Calculated properties

TaNb3Mn8Sn4 (space group Pm-3m), double counting: fixed, bands: r2scan, kelvin: 600 by r²SCAN+DMFT at 600 K with a fixed double counting, paramagnetic => paramagnetic DMFT band gap 0.0 eV, maximum persistent local magnetic moment along one axis in the paramagnetic state (DMFT) 0.53 Bohr magnetons, maximum DMFT instantaneous local moment √⟨m_z²⟩ 1.93 Bohr magnetons